Al₂BaP₂ (P6₃/mmc, #194) by r2SCAN+rVV10 => formation energy -0.8 eV/atom
ClLi₃Mo₃Na₄O₁₂ (P4̄3n, #218) by r2SCAN meta-GGA => formation energy -2.2 eV/atom